Simulation summary

single Si vacancy in the near-interface region of Al<sub>2</sub>O<sub>3</sub> on (001)-oriented Si, 1.8 Å into the Si from interface 2, the lower (001) face of Si against Al2O3, at a site bonded to 4 Si by DFT (r2SCAN) (remark: one site in one model; one charge is only metastable; the defect moves or rebonds away from this site; includes a wider rearrangement of the stack; not converged with the cell's size; the same calculation in HSE06 missed its lab check) => trap energy E<sub>T</sub> − E<sub>V</sub> for the +2/0 transition, referenced to the Si valence band -0.44 eV
Si<sub>2</sub>Cl<sub>6</sub>* → SiCl<sub>2</sub>SiCl<sub>3</sub>* + Cl* on Ni-precovered, Si-terminated NiSi<sub>2</sub>(111) (15.6 Ni/nm²), 1.15 nm² cell by optB88-vdW//rev-vdW-DF2 (remark: the same calculation in rev-vdW-DF2 missed its lab check on clean surfaces' barriers; the saddle is mainly another motion than the bond's breaking; it binds differently on the clean surface) => ΔΔE_TS (covered − clean, each vs. gas phase) -0.88 eV
CdS (space group F-43m, no. 216), in shear on (111) along [1-10], other stresses relaxed by DFT (r2SCAN) => min. phonon freq. (31.5% shear strain, small-supercell q-points, excl. Γ acoustic modes, imaginary if < 0) 1.05 THz
clean c-TaN(100) with a distorted structure, surface N atom (bonded to 5 Ta, and to W of the adsorbate; 0.5 Å below the adsorbate-free surface's top heavy atom) beside reacted W(NtBu)2(NMe2)2 (split into C10H24N3W (on N and Ta) and C2H6N (on Ta)), coverage 0.65 per nm² by r²SCAN on r²SCAN+rVV10 geometries (remark: the thin slab distorts; the surface is metastable, as it has a lower form; other products may be lower) => Bader atomic charge q(N) in the electronic ground state -1.77 e, N Bader charge (core-hole state, incl. hole charge) -1.47 e
adsorbate-free Rh(111), band of the Rh-O stretch of O bonded to C and Rh (one mode per cell) at the reacting site after the step CoCp(CO)2 → Co(C5H5)(CO)* + CO*, 1.0 nm² cell by r²SCAN+rVV10 (remark: the product may have lower forms) => mean internuclear distance r of the bonds taking part in the stretch 2.185 Å, longitudinal Cartesian force constant between the bonded atoms 4.3 eV/Å², band composition (share of the assigned motion) 73 %
the gas-phase ligand exchange Mo((CH3)3CN)2(N(CH3)2)2 + AlH(CH3)2 → MoH((CH3)3CN)2(N(CH3)2) + Al(N(CH3)2)(CH3)2 by ωB97X-D3(BJ) => bond length r(Mo–N) (reactant 1, reacting bond) 1.96 Å, Mayer bond order (MBO) of the reactive Mo–N bond in the first reactant 0.81, net charge on the Mo atom in reactant 1 by Hirshfeld partitioning 0.76 e, Al–H bond length (reacting bond, second reactant) 1.59 Å, BO_Mayer(Al–H) of the reacting bond in reactant 2 0.94, charge on the aluminum centre in the second reactant by Hirshfeld partitioning 0.55 e
bare monoclinic HfO2(001), surface Hf atom (bonded to 4 O, and to O and F of the adsorbate; 0.8 Å below the adsorbate-free surface's top heavy atom) beside intact adsorbed hexafluoroacetylacetone (enol), coverage 0.95 per nm² by r²SCAN+rVV10 (remark: the surface is metastable, as it has a lower form; at best metastable, as a reacted form is lower; a bond of the surface opens) => Hf-O bond length (min) 1.91 Å, longest Hf-O bond distance 2.16 Å, bond length between surface Hf and adsorbate O 2.21 Å, bond length between surface Hf and adsorbate F 2.37 Å
β-Si<sub>3</sub>N<sub>4</sub>(0001) bearing 6.0 NH<sub>2</sub> groups and 6.0 NH groups per nm², reaction Hf-N-H* + TiCl4 → Hf-N-TiCl3* + HCl (next cycle's ligand exchange; following N-H* + HfCl4 → N-HfCl3* + HCl and then N-HfCl3* + NH3 → N-HfCl2(NH2)* + HCl and then N-HfCl2(NH2)* + NH3 → N-HfCl(NH2)2* + HCl and then N-HfCl(NH2)2* + NH3 → N-Hf(NH2)3* + HCl; the grafted Hf is bonded to one N and two NH2 of the surface), 1.50 nm² cell by RPBE//r²SCAN+rVV10 (remark: r2SCAN+rVV10 missed its lab check on barriers; a higher saddle may lie on the way; a lower path may exist; the saddle covers only a later part of the step; the saddle covers only part of the step; the saddle may be that of another motion) => E<sub>b</sub>,rev referenced to the adsorbed products 0.67 eV